We ran transition-state theory on HSE06-D3(BJ)//r2SCAN+rVV10 (no better than guessing on published processes) on the initial uptake of Si2H6 with no inhibitor on Si0.5Ge0.5(100)-(2×1), with one H on each dimer atom versus amorphous SiO2 with 4.1 OH per nm² (precursor at 10 Pa) (remark: r2SCAN+rVV10 missed its lab check on sticking probabilities; first steps on ideal surfaces, not a film's selectivity; one patch of a glass that a learned potential made; the slab has a lower form; this approach missed its lab check on selectivity) and found that its log10 of the uptake rate on H-terminated SiGe over that on SiO2 (400 °C) is -2.7, its log10 of the uptake rate on H-terminated SiGe over that on SiO2 (500 °C) is -2.1 and its log10 of the uptake rate on H-terminated SiGe over that on SiO2 (600 °C) is -1.7.